Computed values

[r2SCAN+rVV10] bulk wz-Al0.86Sc0.14N, ordered alloy with zigzag chains of the rarer cation, stress-free (remark: not checked against measurements): edge a of its 28-atom cell = 8.374 Å, edge b of its 28-atom cell = 8.395 Å, edge c of its 28-atom cell = 4.972 Å